First-principles data

Crystal	System	Method	HOMO energy relative to the vacuum level on the atom's side [eV]	LUMO level, with the atom-side vacuum level as zero [eV]
one V atom on a perfect, vacancy-free 1T-PtS2 ML sheet (freestanding)	adsorption geometry, 48-atom sheet under periodic boundary conditions	r2SCAN+rVV10	-5.92	-5.30